{"compound": "Fe2B7", "space_group": "#55", "method": "DFT-r2SCAN", "calculated density [g/cm3]": 4.83, "formation energy ΔEcp relative to the most competing phases [meV/atom]": 15, "energy of cohesion [eV/atom]": 5.95, "DOS at EF [per eV per atom]": 0.17}